Calculated properties

| compound | space group | method | result |
|---|---|---|---|
| Sr2IrPt3Si4 | #115 | r²SCAN | quadrupole coupling size (Ir) 116 MHz; highest NQR line (Ir) 57.9 MHz |
| BaAu3Si | #160 | r²SCAN | quadrupole coupling size (Au) 471 MHz; highest NQR line (Au) 240 MHz |
| CuAu2 | #139 | r²SCAN | quadrupole coupling size (Au) 55.8 MHz; highest NQR line (Au) 27.9 MHz |
| BaIrIn | #12 | r²SCAN | quadrupole coupling size (Ir) 328 MHz; highest NQR line (Ir) 167 MHz |
| C8H16Cl2CuHg2N8 | #2 | r2SCAN+rVV10 | quadrupole coupling size (Hg) 778 MHz; highest NQR line (Hg) 391 MHz |
| Sc3Ru2Ir | P4/mmm | r²SCAN | quadrupole coupling size (Ir) 62.1 MHz; highest NQR line (Ir) 31.1 MHz |
| Y5Sc4Ir4 | #87 | r²SCAN | quadrupole coupling size (Ir) 430 MHz; highest NQR line (Ir) 234 MHz |
| BaRuB | #129 | r2SCAN+rVV10 | quadrupole coupling size (Ru) 192 MHz; highest NQR line (Ru) 57.5 MHz; field gradient Vzz (B) 1.60 ×10²¹ V/m²; quadrupole coupling size (B) 1.58 MHz; highest NQR line (B) 0.788 MHz |
| CaAu2Al5 | #71 | r²SCAN | quadrupole coupling size (Au) 76.7 MHz; highest NQR line (Au) 41.3 MHz |
| NiRh6Ir | #12 | r²SCAN | quadrupole coupling size (Ir) 37.6 MHz; highest NQR line (Ir) 21.4 MHz |
| CaAu2Ga | R-3m | r²SCAN | quadrupole coupling size (Au) 274 MHz; highest NQR line (Au) 137 MHz |
| Sc2CoIr5B2 | P4/mbm | r²SCAN | quadrupole coupling size (Co) 94.7 MHz; highest NQR line (Co) 20.3 MHz; field gradient's asymmetry (B) 0.10 |
| Sc2Pt9Au | P4/mmm | r²SCAN | quadrupole coupling size (Au) 44.8 MHz; highest NQR line (Au) 22.4 MHz |
| La3AuIn3Ge2 | P-62m | r²SCAN | quadrupole coupling size (Au) 66.0 MHz; highest NQR line (Au) 33.0 MHz |
| Rb4IrSbCl12 | #123 | r2SCAN+rVV10 | quadrupole coupling size (Ir) 124 MHz; highest NQR line (Ir) 62.0 MHz |
| LaAu2 | #191 | r²SCAN | quadrupole coupling size (Au) 471 MHz; highest NQR line (Au) 235 MHz |
| LaIrAl2 | #63 | r²SCAN | quadrupole coupling size (Ir) 537 MHz; highest NQR line (Ir) 271 MHz |
| C8H12HgN2S2 | C2/c | r2SCAN+rVV10 | quadrupole coupling size (Hg) 366 MHz; highest NQR line (Hg) 194 MHz |
| GdOs2GeSi | #107 | r²SCAN | quadrupole coupling size (Os) 344 MHz; highest NQR line (Os) 181 MHz |
| Ti2Ir | I4/mmm | r²SCAN | quadrupole coupling size (Ir) 217 MHz; highest NQR line (Ir) 109 MHz |
| CaRuIrP2 | #119 | r²SCAN | quadrupole coupling size (Ru) 27.1 MHz; highest NQR line (Ru) 8.12 MHz; field gradient Vzz (Ir) 0.69 ×10²¹ V/m²; field gradient's asymmetry (Ir) 0.00; quadrupole coupling size (Ir) 13.7 MHz; highest NQR line (Ir) 6.84 MHz |
| CsAuSnS3 | #12 | r2SCAN+rVV10 | quadrupole coupling size (Au) 774 MHz; highest NQR line (Au) 387 MHz |
| MgHgTe2 | P-4m2 | r2SCAN+rVV10 | quadrupole coupling size (Hg) 6.81 MHz; highest NQR line (Hg) 3.40 MHz |
| BaAu2SiTe4 | #121 | r2SCAN+rVV10 | quadrupole coupling size (Au) 275 MHz; highest NQR line (Au) 137 MHz |
| KAuO | #139 | r²SCAN | quadrupole coupling size (Au) 561 MHz; highest NQR line (Au) 281 MHz |
| HgIrBr6 | #12 | r2SCAN+rVV10 | quadrupole coupling size (Ir) 233 MHz; highest NQR line (Ir) 124 MHz |
| Mn3IrSi | #198 | r²SCAN | quadrupole coupling size (Ir) 148 MHz; highest NQR line (Ir) 77.1 MHz |
| VMnIrGa | #119 | r²SCAN | quadrupole coupling size (Mn) 3.70 MHz; highest NQR line (Mn) 1.11 MHz; field gradient Vzz (Ir) -0.16 ×10²¹ V/m²; field gradient's asymmetry (Ir) 0.00; quadrupole coupling size (Ir) 3.23 MHz; highest NQR line (Ir) 1.62 MHz |
| NaHgBrF2 | #11 | r2SCAN+rVV10 | quadrupole coupling size (Hg) 239 MHz; highest NQR line (Hg) 126 MHz |
| Ba6RuAg | P-31c | r²SCAN | quadrupole coupling size (Ru) 1.44 MHz; highest NQR line (Ru) 0.431 MHz; field gradient Vzz (Ag) -0.10 ×10²¹ V/m²; field gradient's asymmetry (Ag) 0.00 |
| Sc4Pd2AuGa | #166 | r²SCAN | quadrupole coupling size (Au) 2.40 MHz; highest NQR line (Au) 1.20 MHz |
| BaAuH2 | P21/c | r²SCAN | quadrupole coupling size (Au) 1108 MHz; highest NQR line (Au) 557 MHz |